When tetragonal Al2NaSe4Tl in I422, #97 is calculated with r2SCAN+rVV10, the density is 5.08 g/cm³, the energy above competing phases is 13 meV/atom and the cohesive energy is 3.75 eV/atom.

When tetragonal MnRbSe2 in I-4m2, #119 is calculated with r²SCAN, the density is 4.36 g/cm³, the energy above competing phases is 135 meV/atom, the cohesive energy is 3.23 eV/atom and the states at Fermi level is 0.43 per eV per atom.

When ScHfZr2 in P-6m2 is calculated with PBE, the density is 7.21 g/cm³, the energy above competing phases is 17 meV/atom, the cohesive energy is 5.74 eV/atom and the states at Fermi level is 1.10 per eV per atom.

We ran r2SCAN+rVV10 on rhombohedral ordered Cs0.5Rb0.25K0.25Br in R-3m, #166 and found that its density is 3.51 g/cm³, its energy above competing phases is 29 meV/atom and its cohesive energy is 3.15 eV/atom.

We ran r²SCAN on NaIrO3 in Pmma (no spin) and found that its density is 7.28 g/cm³, its cohesive energy is 4.50 eV/atom and its states at Fermi level is 0.46 per eV per atom.

We ran r²SCAN on tetragonal BaIn8 in P4/mmm, #123 and found that its density is 6.74 g/cm³, its energy above competing phases is 83 meV/atom, its cohesive energy is 2.57 eV/atom and its states at Fermi level is 0.57 per eV per atom.

When BH4Rb (cubic, Fm-3m) is measured, the density is 1.92 g/cm³. We ran r²SCAN on tetragonal BH4Rb in P4_2/nmc, #137 and found that its density is 2.01 g/cm³, its energy above competing phases is -123 meV/atom and its cohesive energy is 3.17 eV/atom.

We ran r²SCAN on Ba2TaN3 in C2/c and found that its density is 6.79 g/cm³, its energy above competing phases is -256 meV/atom and its cohesive energy is 5.72 eV/atom.

We ran r²SCAN on tetragonal Ag4Te3Tl in P4/mmm, #123 and found that its density is 7.80 g/cm³, its energy above competing phases is 18 meV/atom, its cohesive energy is 2.69 eV/atom and its states at Fermi level is 0.32 per eV per atom.

We ran r²SCAN on tetragonal Si4TcTi in P4/mmm, #123 and found that its density is 5.39 g/cm³, its energy above competing phases is 84 meV/atom, its cohesive energy is 5.39 eV/atom and its states at Fermi level is 0.24 per eV per atom.

We ran r²SCAN on trigonal BaCaH7La in P3m1, #156 and found that its density is 3.73 g/cm³, its energy above competing phases is 40 meV/atom and its cohesive energy is 3.07 eV/atom.

Measurements on Bi2O3 (P21/c) find a density of 9200 kg/m³, or 9.2 g/cm³ (bismite, 298 K) and a cohesive energy of 1735.6 kJ/mol, or 3.5977 eV per atom (298 K, enthalpy of atomisation at 298.15 K). When α-Bi2O3 is calculated with r²SCAN, the density is 9.27 g/cm³, the energy above competing phases is -51 meV/atom and the cohesive energy is 3.90 eV/atom.

We ran r2SCAN+rVV10 on GeIr2Se2S in Pc and found that its density is 10.49 g/cm³, its energy above competing phases is -19 meV/atom and its cohesive energy is 5.13 eV/atom.

When KBaScF6 in F-43m is calculated with r²SCAN, the density is 3.93 g/cm³ and the cohesive energy is 5.27 eV/atom.

When NbReO6 in I4 is calculated with r2SCAN+rVV10, the density is 5.74 g/cm³ and the cohesive energy is 6.17 eV/atom.

We ran r2SCAN+rVV10 on monoclinic ordered Zr0.5Ti0.5SeS2 in Pm, #6 and found that its density is 4.27 g/cm³, its energy above competing phases is 44 meV/atom and its cohesive energy is 4.79 eV/atom.